Calculated properties

amorphous In-Ga oxide (In:Ga = 1:2), O atom (bonded to 3 In and 1 Ga; 3.40 Å from the defect) at interstitial H (charge +1; as a hydroxyl; nearest metals Ga at 2.3 Å, In at 2.6 Å, In at 2.6 Å, Ga at 2.7 Å and Ga at 2.7 Å) by r2SCAN (remark: not checked against measurements; a learned potential made the glass; without the cell's charged background, about 0.2 eV higher per unit of positive charge; with the core hole its sign may differ) → O 1s BE shift (initial state only) vs. mean O BE of the defect-free film 0.33 eV, O 1s binding energy shift without final-state effects, relative to the same atom in the absence of the defect 0.14 eV
amorphous GaZnO_x (Ga/Zn = 2/1), O atom (bonded to 2 Ga and 1 Zn; 2.87 Å from the defect) at an O vacancy with one H 2.8 Å away (charge -1; as H on metal; the missing O was bonded to 2 Ga and 1 Zn; the metals nearest to the vacant site are Ga at 1.5 Å, Ga at 1.5 Å, Zn at 2.6 Å, Ga at 3.5 Å and Zn at 3.5 Å) by r2SCAN (remark: not checked against measurements; a learned potential made the glass; metals trap two of the electrons; without the cell's charged background, about 0.2 eV higher per unit of positive charge; with the core hole its sign may differ) → O 1s BE shift (initial state only) vs. mean O BE of the defect-free film -0.31 eV, O 1s binding energy shift without final-state effects, relative to the same atom in the absence of the defect -0.12 eV
amorphous In-Ga-Zn oxide (In:Ga:Zn = 1:3:6), O atom (bonded to 1 Ga and 3 Zn; 3.16 Å from the defect) at an O vacancy (charge +2; the missing O was bonded to 2 Ga and 1 Zn; nearest metals Ga at 2.0 Å, Zn at 2.5 Å, Zn at 3.1 Å, Ga at 3.2 Å and Zn at 3.4 Å) by r2SCAN (remark: not checked against measurements; a learned potential made the glass; includes a lasting rearrangement of the glass; without the cell's charged background, about 0.2 eV higher per unit of positive charge; with the core hole its sign may differ) → O 1s BE shift (initial state only) vs. mean O BE of the defect-free film 0.77 eV, O 1s binding energy shift without final-state effects, relative to the same atom in the absence of the defect 0.38 eV
amorphous GaZnO_x (Ga/Zn = 1/1), O atom (bonded to 2 Ga and 1 Zn; 2.91 Å from the defect) at an O vacancy holding one H (charge +1; as H on metal; the missing O was bonded to 1 Ga and 3 Zn; nearest metals Zn at 2.0 Å, Zn at 2.0 Å, Ga at 2.1 Å, Zn at 2.1 Å and Ga at 3.2 Å) by r2SCAN (remark: not checked against measurements; a learned potential made the glass; without the cell's charged background, about 0.2 eV higher per unit of positive charge; with the core hole its sign may differ) → O 1s BE shift (initial state only) vs. mean O BE of the defect-free film -0.40 eV, O 1s binding energy shift without final-state effects, relative to the same atom in the absence of the defect 0.44 eV
amorphous Ga-Zn oxide (Ga:Zn = 1:2), interstitial H (charge -1) by r2SCAN (remark: not checked against measurements; a learned potential made the glass; without the cell's charged background, about 0.2 eV higher per unit of positive charge; with the core hole its sign may differ; some sites include a lasting rearrangement of the glass; most sites probably have a lower form) → mean of 29 per-site averages of the initial-state O 1s XPS binding energy shift for oxygen within 4 Å of the defect, with respect to the same atoms in its absence -0.11 eV, ΔBE(O 1s) (initial state, with defect minus without for the same atoms, mean over O at r ≤ 4 Å from the defect, min over 29 sites) -0.32 eV, defect-induced change in the average initial-state 1s binding energy of the same oxygen atoms within 4 Å of the defect (maximum across 29 sites) 0.15 eV
a-InGaZnO (In:Ga:Zn = 5:1:3), O atom (bonded to 2 In and 2 Zn; 3.26 Å from the defect) at an O vacancy holding one H (charge -1; as H on metal; the missing O was bonded to 4 In; nearest metals In at 1.8 Å, In at 1.9 Å, In at 2.1 Å, In at 2.8 Å and Ga at 3.7 Å) by r2SCAN (remark: not checked against measurements; a learned potential made the glass; it may ionize in a larger cell; metals trap two of the electrons, and in HSE06 such forms are almost never as stable as charge +1; without the cell's charged background, about 0.2 eV higher per unit of positive charge; with the core hole its sign may differ) → O 1s BE shift (initial state only) vs. mean O BE of the defect-free film -0.27 eV, O 1s binding energy shift without final-state effects, relative to the same atom in the absence of the defect -0.20 eV
amorphous GaZnO_x (Ga/Zn = 5/1), O atom (bonded to 3 Ga; to 4 Ga without the defect; 3.62 Å from the defect) at interstitial H (charge +1; as a hydroxyl; nearest metals Ga at 2.5 Å, Ga at 2.6 Å, Ga at 2.6 Å, Ga at 2.7 Å and Ga at 3.3 Å) by r2SCAN (remark: not checked against measurements; a learned potential made the glass; includes a lasting rearrangement of the glass; without the cell's charged background, about 0.2 eV higher per unit of positive charge; with the core hole its sign may differ) → O 1s BE shift (initial state only) vs. mean O BE of the defect-free film 0.74 eV, O 1s binding energy shift without final-state effects, relative to the same atom in the absence of the defect -0.10 eV
amorphous In-Ga oxide (In:Ga = 2:1), O atom (bonded to 3 In and 1 Ga; 3.41 Å from the defect) at an O vacancy (charge 0; the missing O was bonded to 3 In; nearest metals In at 1.7 Å, In at 2.0 Å, In at 2.2 Å, In at 3.2 Å and In at 3.3 Å) by r2SCAN (remark: not checked against measurements; a learned potential made the glass; with the core hole its sign may differ) → O 1s BE shift (initial state only) vs. mean O BE of the defect-free film 0.27 eV, O 1s binding energy shift without final-state effects, relative to the same atom in the absence of the defect -0.01 eV